{"formula": "monoclinic Hf₄Te₃SO₂₀", "sg": "Pm", "xc": "DFT (LDA)", "remark": "doubtful: it includes the strain energy of another functional's geometry", "ΔE_mix vs. Pnma HfSO₅ and Pnma HfTeO₅ [meV atom⁻¹]": -2.880}